Computed values

Sc2OS (P63/mmc), (10-11) surface | r2SCAN+rVV10 | surface formation energy 1.31 J m-2
Au₂Be (I4/mmm) | DFT (r2SCAN) | compression modulus 152 GPa
As₂CsGaS₂SiZn₂ (P3m1), temperature: 300 | Boltzmann equation in PET-MAD, on a structure that the potential relaxed and DFT didn't | MLIP-BTE fraction of phonon thermal conductivity arising from intermode tunneling at 300 K 1.58 % | MLIP-BTE ratio of four-phonon to total scattering for heat-conducting modes at T = 300 K 7.7 % | phonon MFP at 50% of cumulative κ_L at 300 K from the Boltzmann transport equation with an MLIP 28.4 nm | lattice contribution to the a-axis thermal conductivity at 300 K (MLFF + BTE) 7.03 W m-1 K-1 | lattice thermal conductivity along the b axis at 300 K from the Boltzmann transport equation with a machine-learning potential 7.03 W m-1 K-1 | κ_ph ∥ c (300 K, BTE, ML potential) 2.57 W m-1 K-1
BN₂O₆P₃ (P1) | DFT (r2SCAN) | modulus of rigidity (G) 61 GPa | Young's modulus E 138 GPa
B₄₈K₆Np (Pm3̄m) | DFT (r2SCAN) | modulus of rigidity (G) 112 GPa | Young's modulus E 267 GPa
Pt₆ScV (Fm3̄m) | DFT (r2SCAN) | crystal density 17.23 g/cc | cohesive energy E_c 6.14 eV/atom | electronic DOS g(E_F) 0.83 per eV per atom
ZrIrIn (P-62m), (10-11) surface | DFT (r2SCAN) | surface formation energy 1.60 J m-2
InAl4Bi2Sb3 (R3m) | HSE06+D3 | calculated smallest direct band-gap energy E_g,dir 1.12 eV | energy above the lowest-energy combination of other phases 56 meV/atom
Ca3ThTl2Pb6 (P-3m1) | r2SCAN+rVV10 | net magnetization 0.00 Bohr magnetons per atom
grossite Al₄CaO₇ | r2SCAN, from the elastic constants | polycrystalline longitudinal sound velocity 8.06 km s⁻¹ | polycrystalline shear wave velocity v_s 4.10 km s⁻¹ | Θ_D (elastic) 585 K
As₂CaIn₄Sb₂Sr (P2₁/m) | HSE06 with spin-orbit coupling | signed inversion gap at the HSE06 level (positive if normal, negative if inverted) 0.11 eV | HSE06+SOC band gap 0.11 eV
CuK₃O₃ (P1̄), temperature: 300 | hybrid DFT (HSE06) | κ_L along the highest-κ_L direction (BTE, HSE06, 300 K) 2.07 W m-1 K-1 | isotropic average of κ_l at 300 K in the absence of isotopic disorder (HSE06 Boltzmann transport calculation) 1.52 W m-1 K-1 | Γ_4ph/Γ_total of heat-carrying modes (300 K, BTE, HSE06) 18.7 % | cutoff MFP giving half of the total lattice thermal conductivity at 300 K by the BTE with the HSE06 hybrid functional 7.9 nm | aa component of the lattice thermal conductivity tensor at 300 K (phonon Boltzmann equation, DFT-HSE06) 1.58 W m-1 K-1 | κ_ph,b (300 K, HSE06 BTE) 1.42 W m-1 K-1
zinc-blende AlAs (F-43m), temperature: 300 | Boltzmann equation in r2SCAN | lattice thermal conductivity (κ_xx + κ_yy + κ_zz)/3 at 300 K in r2SCAN 102.1 W m-1 K-1 | r2SCAN BTE phonon thermal conductivity κ_ph in the direction of poorest heat conduction at 300 K 102.14 W m-1 K-1 | highest-to-lowest directional ratio of lattice thermal conductivity κ_l at 300 K obtained by solving the BTE with r2SCAN force constants 1.00 | average relative linewidth ⟨Γ/ω⟩ at 300 K from the r2SCAN phonon Boltzmann equation 0.28 % | wave-like tunneling fraction of the lattice thermal conductivity at 300 K from the Boltzmann transport equation with r2SCAN 0.32 %; vs observed: thermal conductivity 84 W/(m K) (sphalerite, 300 K)
YCrO4 (I41/a) | DFT (r2SCAN) (remark: the magnetic order is undecided) | max. atomic moment 0.78 μ_B | magnetisation μ_0M 0.17 T | E(lowest non-FM order) − E(FM) 1 meV per magnetic atom
purple plague (Al₂Au) | DFT (r2SCAN) | modulus of rigidity (G) 45 GPa | Young's modulus E 119 GPa
Zr6N5 (I4/mmm) | r2SCAN with the coupling to phonons | r2SCAN Sommerfeld coefficient 38.77 mJ/(mol K²)